First-principles data

Cs2HfI5Cl in I4mm, no. 107 by r²SCAN+rVV10 -> electron occupation of the 5p subshell per cesium atom 6.0, occupied Cs 5p band center relative to the valence band maximum -7.52 eV, electron occupation of the 5d subshell per hafnium atom 2.6, electron occupation of the 5p subshell per iodine atom 5.4, occupied I 5p band center relative to the valence band maximum -1.51 eV, electron occupation of the 3p subshell per chlorine atom 5.4
C16H19NO3S in P1, no. 1 by r²SCAN+rVV10 -> electron occupation of the 2p subshell per nitrogen atom 3.4, occupied N 2p band center relative to the valence band maximum -5.00 eV, electron occupation of the 3p subshell per sulfur atom 3.9, occupied S 3p band center relative to the valence band maximum -2.67 eV
RbLuCdTe3 in Cmcm, no. 63 by r²SCAN+rVV10 -> electron occupation of the 4p subshell per rubidium atom 6.0, occupied Rb 4p band center relative to the valence band maximum -11.32 eV, electron occupation of the 5d subshell per lutetium atom 1.9, electron occupation of the 4f subshell per lutetium atom 14, occupied Lu 4f band center relative to the valence band maximum -5.21 eV, electron occupation of the 4d subshell per cadmium atom 10
Na3(CO3)Cl in R-3c, no. 167 by r2SCAN -> electron occupation of the 2p subshell per carbon atom 1.4, occupied C 2p band center relative to the valence band maximum -5.67 eV, electron occupation of the 2p subshell per oxygen atom 4.9, occupied O 2p band center relative to the valence band maximum -2.80 eV, electron occupation of the 3p subshell per chlorine atom 5.8, occupied Cl 3p band center relative to the valence band maximum -2.12 eV
VRuGe in P-3m1, no. 164 by r2SCAN -> electron occupation of the 3d subshell per vanadium atom 3.9, centroid of the occupied V 3d PDOS (EF = 0) -2.12 eV, electron occupation of the 4d subshell per ruthenium atom 7.5, centroid of the occupied Ru 4d PDOS (EF = 0) -3.04 eV, electron occupation of the 4s subshell per germanium atom 1.3, centroid of the occupied Ge 4s PDOS (EF = 0) -10.18 eV
cadmium(II) oxide (CdO) in R3m, no. 160 by r2SCAN -> electron occupation of the 4d subshell per cadmium atom 9.9, occupied Cd 4d band center relative to the valence band maximum -6.51 eV, electron occupation of the 2p subshell per oxygen atom 5.3, occupied O 2p band center relative to the valence band maximum -1.97 eV
Cs3AcF7 in Cm, no. 8 by r2SCAN -> electron occupation of the 5p subshell per cesium atom 5.9, occupied Cs 5p band center relative to the valence band maximum -4.88 eV, electron occupation of the 6d subshell per actinium atom 0.9, occupied Ac 6d band center relative to the valence band maximum -1.49 eV, electron occupation of the 5f subshell per actinium atom 0.4, occupied Ac 5f band center relative to the valence band maximum -1.04 eV
Li7N2H in R-3m, no. 166 by r2SCAN -> electron occupation of the 2p subshell per nitrogen atom 5.0, occupied N 2p band center relative to the valence band maximum -1.16 eV, electron occupation of the 1s subshell per hydrogen atom 1.5, occupied H 1s band center relative to the valence band maximum -4.00 eV
Ca3Zn2Al7 in R-3m, no. 166 by r2SCAN -> electron occupation of the 3d subshell per zinc atom 9.9, centroid of the occupied Zn 3d PDOS (EF = 0) -8.00 eV, electron occupation of the 3p subshell per aluminum atom 2.7, centroid of the occupied Al 3p PDOS (EF = 0) -3.18 eV
MoPt6Zn in P4/mmm, no. 123 by r2SCAN -> electron occupation of the 4d subshell per molybdenum atom 5.1, centroid of the occupied Mo 4d PDOS (EF = 0) -3.88 eV, electron occupation of the 5d subshell per platinum atom 9.0, centroid of the occupied Pt 5d PDOS (EF = 0) -3.90 eV, electron occupation of the 3d subshell per zinc atom 10, centroid of the occupied Zn 3d PDOS (EF = 0) -7.55 eV
Zr2Cu2Ga in Immm, no. 71 by r2SCAN -> electron occupation of the 4d subshell per zirconium atom 3.1, centroid of the occupied Zr 4d PDOS (EF = 0) -1.77 eV, electron occupation of the 3d subshell per copper atom 9.6, centroid of the occupied Cu 3d PDOS (EF = 0) -3.66 eV, electron occupation of the 4s subshell per gallium atom 1.2, centroid of the occupied Ga 4s PDOS (EF = 0) -6.97 eV
CaPb2PtO6 in Cmmm, no. 65 by r2SCAN -> electron occupation of the 6s subshell per lead atom 1.1, centroid of the occupied Pb 6s PDOS (EF = 0) -8.12 eV, electron occupation of the 6p subshell per lead atom 0.9, centroid of the occupied Pb 6p PDOS (EF = 0) -4.85 eV, electron occupation of the 5d subshell per platinum atom 8.2, centroid of the occupied Pt 5d PDOS (EF = 0) -2.26 eV